At the SG4 level, LiCl2 in P-1 (remark: doubtful: it includes the strain energy of another functional's geometry) shows an energy of formation of -1.16 eV per atom.

At the PBEsol level, Co₈Pt₃ in #12 shows an energy of formation of -0.04 eV per atom.

According to MS1, TiRuPtAl in #99 (remark: doubtful: it includes the strain energy of another functional's geometry) has an energy of formation of -1.01 eV per atom.

According to rev-vdW-DF2, Y₆C₃BrCl₅ in #8 has an energy of formation of -1.69 eV per atom.

According to SevenNet-l3i5 (machine-learned potential), LaSeO in #64 has an energy of formation of -2.63 eV per atom.

According to HSE06, CaMg₅Y₄ in #123 (remark: doubtful: it includes the strain energy of another functional's geometry) has an energy of formation of -0.13 eV per atom.

According to PET-OMat-S+D3(BJ) (machine-learned potential), NaAgInGaTe₄ in #82 has an energy of formation of -0.33 eV per atom.

According to PBEsol, RbCu₂I₃ in #62 has an energy of formation of -0.74 eV per atom.

According to PET-OMAD-S (machine-learned potential), InAlTe3 in P21/c has an energy of formation of -0.30 eV per atom.

At the BLYP level, Ag2V2TiS6 in C2/m (remark: doubtful: it includes the strain energy of another functional's geometry) shows an energy of formation of -0.78 eV per atom.

According to r2SCAN, K2NaH3Cl6 in C2/m has an energy of formation of -1.37 eV per atom.

At the HSE06 level, IrNiCuAl in #216 (remark: doubtful: it includes the strain energy of another functional's geometry) shows an energy of formation of -0.45 eV per atom.